{"compound": "SnCdAsSb", "space_group": "I212121", "method": "DFT (r2SCAN)", "arithmetic mean of the Voigt and Reuss shear moduli [GPa]": 21.97, "VRH-averaged elastic modulus E [GPa]": 57.20, "Hill-averaged Poisson ratio": 0.302, "polycrystalline longitudinal elastic wave velocity vl [km s⁻¹]": 3.712, "aggregate shear-wave velocity VS [km s⁻¹]": 1.977, "Debye temperature (elastic) [K]": 208.0}
{"compound": "MnNb2", "space_group": "I4/mcm", "method": "DFT (LDA)", "calculated bandgap [eV]": 0.00}
{"compound": "two-layer pseudowollastonite (CaSiO3)", "space_group": "C2/c", "system": "-1% biaxial strain in the (001) plane", "method": "revPBE0", "calculated minimum vertical band gap [eV]": 7.508}
{"compound": "AlIn3P3As", "space_group": "R3m", "method": "DFT (r2SCAN)", "wavenumber of the lowest-lying optical phonon at the Brillouin zone centre (negative if imaginary) [cm⁻¹]": 41.33}
{"compound": "Pd2NbCd", "space_group": "P4/mmm", "method": "WC", "DOS near EF (about ±0.2 eV) [states/eV per atom]": 0.505, "mean carrier speed at the Fermi energy [10⁵ m/s]": 5.257}
{"compound": "TiHf3C4", "space_group": "Pmmm", "method": "DFT (LDA)", "DOS near EF (about ±0.2 eV) [states/eV per atom]": 0.140}
{"compound": "W4Mo5", "space_group": "P-3m1", "method": "DFT (r2SCAN)", "room-temperature resistivity [micro-ohm cm]": 6.3}
{"compound": "Zr2TaSi3C6", "space_group": "P3m1", "method": "DFT (PBEsol)", "remark": "doubtful: the average over energy may be far from the value at the Fermi level itself, and can even change the other way", "DOS near EF (about ±0.4 eV) [states/eV per atom]": 0.243}
{"compound": "AgNaH3", "space_group": "I4/mmm", "method": "DFT (PBEsol)", "bulk modulus B [GPa]": 64}
{"compound": "beryllium selenide (BeSe)", "space_group": "P-3m1", "method": "rev-vdW-DF2", "volume [Å3/atom]": 18.4}
{"compound": "GaInI6", "space_group": "C2", "system": "in the unit cell of InGaAt6", "method": "rVV10", "wavenumber of the lowest-lying optical phonon at the Brillouin zone centre (negative if imaginary) [cm⁻¹]": 35.60}
{"compound": "Pt3Ru", "space_group": "Pmmm", "method": "PET-OMAD-S (machine-learned potential)", "volume [Å3/atom]": 14.6}
{"compound": "SnAu2Ag2", "space_group": "Cm", "method": "r2SCAN-L", "DOS near EF (about ±0.4 eV) [states/eV per atom]": 0.291}
{"compound": "CuNiScLa", "space_group": "Amm2", "method": "PET-OMat-S (machine-learned potential)", "arithmetic mean of the Voigt and Reuss shear moduli [GPa]": 19.63, "VRH-averaged elastic modulus E [GPa]": 52.98, "Hill-averaged Poisson ratio": 0.349, "polycrystalline longitudinal elastic wave velocity vl [km s⁻¹]": 3.703, "aggregate shear-wave velocity VS [km s⁻¹]": 1.782, "Debye temperature (elastic) [K]": 217.7}
{"compound": "Ir5Co", "space_group": "P4/mmm", "method": "DFT (r2SCAN)", "unit cell dimension a [Å]": 2.704, "unit-cell parameter c [Å]": 11.23, "ρ [g/cc]": 20.62, "nearest-neighbor distance averaged over all atoms [Å]": 2.653, "average distance between Co and its 12 nearest neighbours [Å]": 2.636}
{"compound": "TaLaSr2O6", "space_group": "C2/m", "method": "MACE-MPA-0 (machine-learned potential)", "remark": "without LO-TO splitting", "ω_max(Γ) [cm⁻¹]": 728}
{"compound": "Ga3IrCa", "space_group": "I4mm", "method": "r2SCAN+SOC", "formation energy per atom [eV per atom]": -0.55}
{"compound": "In2TlSc3Te6", "space_group": "C2/m", "method": "hybrid DFT (HSE06)", "bulk modulus B [GPa]": 34}
{"compound": "In3PtLa", "space_group": "Fmm2", "method": "DFT (PBEsol)", "remark": "doubtful", "unit-cell parameter c [Å]": 12.08}
{"compound": "Pd2TiO6", "space_group": "P-31m", "method": "PBE0", "calculated minimum vertical band gap [eV]": 3.124}
{"compound": "ZrAgInAl", "space_group": "Pmmm", "system": "on the lattice of ZrZnInAl", "method": "DFT (PBEsol)", "DOS near EF (about ±0.2 eV) [states/eV per atom]": 0.375, "mean carrier speed at the Fermi energy [10⁵ m/s]": 5.825, "Drude plasma energy ħω_p averaged over directions [eV]": 4.686, "mean ρ0 × λ over crystal directions [10⁻¹⁶ Ω m²]": 16.01}
{"compound": "Zn4SSe2Te", "space_group": "P-4m2", "method": "GAM", "remark": "without LO-TO splitting", "ω_max(Γ) [cm⁻¹]": 259}
{"compound": "ZrYP2", "space_group": "P4/mmm", "method": "r2SCAN+D3(BJ)", "formation energy per atom [eV per atom]": -1.69}
{"compound": "IrSrGe2", "space_group": "R-3m", "method": "PET-OMAD-S (machine-learned potential)", "bulk modulus B [GPa]": 79}